Simulation summary

r²SCAN+rVV10 run on rhodium(IV) fluoride (Cmmm, no. 65) finished: Neel temperature = 15 K, mean field temperature = 31 K, Curie Weiss temperature = -6.2 K, magnon bandwidth = 22 meV, fastest magnon speed = 4.5 km/s, slowest magnon speed = 2.5 km/s
r²SCAN+rVV10 run on SrAg3Se3 (R-3) finished: electrons per atom (filled shells, Ag 4d) = 9.8, band centre from the Fermi level (filled shells, Ag 4d) = -3.56 eV, electrons per atom (filled shells, Se 4p) = 5.0, band centre from the Fermi level (filled shells, Se 4p) = -2.32 eV
r2SCAN run on CaYZnAl (P4mm) finished: net magnetic moment = 0.03 μB per atom
r²SCAN+rVV10 run on Rb2Sc2NpSe6 (C2/m, no. 12) finished: electron mass (along a) = 2.6 m_e, electron mass (along b) = 3.9 m_e
r²SCAN shifted to the HSE06 gap+SOC run on Rb3BiSe3 (P2_13, no. 198) finished: direct absorption at 589 nm = 0.00 per μm, efficiency of an ideal solar cell 0.5 μm thick by direct absorption = 11.0 %
r2SCAN run on ScNi4Zn (F-43m) finished: shear modulus = 75.3 GPa, Young's modulus = 197 GPa, Poisson ratio = 0.31, density = 7.66 g/cm³, hydrostatic bulk modulus = 168 GPa, universal anisotropy index = 0.15
r2SCAN run on Ca2Rh2AsP (Pmc21) finished: permittivity at 633 nm (ε1) = 6.4, permittivity at 633 nm (ε2) = 14
HSE06 run on BaPbF4 (P4/mmm, no. 123) finished: calculated least direct gap = 6.39 eV, calculated band gap with spin-orbit coupling = 4.99 eV, calculated least direct gap with spin-orbit coupling = 6.06 eV